Computed values

Pd8Zn2P (C2/m)
functional: r2SCAN meta-GGA
mean distance from the P site to its 12 nearest neighbours: 2.749 Å